Within PBEsol with a finer k-mesh on r2SCAN+rVV10 geometries, a zero-bias MIM junction of FE ZrO₂(111) (Pca2_1) with Ru(0001) on both sides (6 cation planes thick, hcp Ru strained to fit the film, abrupt single-domain model, polarization counted from cubic fluorite, polarized from bottom to top, with one O vacancy just above cation plane 5 from the bottom (by its place in the cubic fluorite), on a site that is fourfold in the bulk, one per 46 Å², neutral cell) (remark: not checked against measurements) is found to have a vacancy formation energy (relative to O2 at 0 K, uncorrected) of 5.49 eV.

a short-circuited MIM structure (insulator: wurtzite AlN(0001), electrodes: WSi₂(110)) (8 cation planes thick, tetragonal WSi2 strained to fit the film, abrupt single-domain model, polarized from bottom to top, with one N vacancy in the outermost layer at the top interface, one per 75 Å², neutral cell) was studied in PBEsol with a finer k-mesh on r2SCAN+rVV10 geometries (remark: not checked against measurements; an electrode reconstructed), where its vacancy formation energy (relative to N2 at 0 K, uncorrected) equals 3.09 eV.